Calculated properties

Q: What does DFT (r2SCAN) give for an O atom (bonded to 4 In; 2.94 Å from the defect) at interstitial H (charge +1; as a hydroxyl; nearest metals In at 2.5 Å, In at 2.6 Å, In at 2.6 Å, In at 3.0 Å and In at 3.4 Å) in In2O3 (amorphous) (remark: such values missed their lab check; a learned potential made the glass)?
A: The ¹⁷O quadrupole coupling C_Q (eQV_zz/h) is -2.05 MHz and the quadrupolar asymmetry is 0.38.